DFT results

With rev-vdW-DF2, we obtain for NH2 on MeCp-covered Ir(111) (MeCp coverage 1.9 nm⁻²) (surface cell area 1.61 nm²) a shortest bond from adsorbate N to surface Ir of 2.10 Å and a N-H bond length within the adsorbate of 1.02 Å.